According to r2SCAN meta-GGA, In$_{2}$Au$_{2}$Ni$_{3}$ (R$\bar{3}$m) has a maximum ρλ over the transport axes of 9.29 ×10⁻¹⁶ Ω m².
According to r2SCAN meta-GGA, V2Ni8Pd (P-1) has a maximum ρλ over the transport axes of 21.1 ×10⁻¹⁶ Ω m².
At the r2SCAN+rVV10 level, LiTl4Np3Te8 (R-3m) shows a maximum ρλ over the transport axes of 78.8 ×10⁻¹⁶ Ω m² and a transport spin polarization of 56 %.
According to r2SCAN meta-GGA, Al$_{4}$GaPt$_{3}$Y$_{2}$ (P$\bar{4}$m2) has a maximum ρλ over the transport axes of 31.4 ×10⁻¹⁶ Ω m².
According to r2SCAN meta-GGA, Cu$_{2}$Sc$_{3}$Ge$_{4}$ (C2/m) has a maximum ρλ over the transport axes of 34.1 ×10⁻¹⁶ Ω m².
According to r2SCAN meta-GGA, Zr$_{3}$Hf$_{2}$Si$_{4}$ (P2$_{1}$/c) has a maximum ρλ over the transport axes of 25.5 ×10⁻¹⁶ Ω m².
According to r2SCAN meta-GGA, Zn$_{16}$Ta (Cmcm) has a maximum ρλ over the transport axes of 35.4 ×10⁻¹⁶ Ω m².
At the r2SCAN meta-GGA level, InRhDy (P$\bar{6}$2m) shows a maximum ρλ over the transport axes of 25.0 ×10⁻¹⁶ Ω m².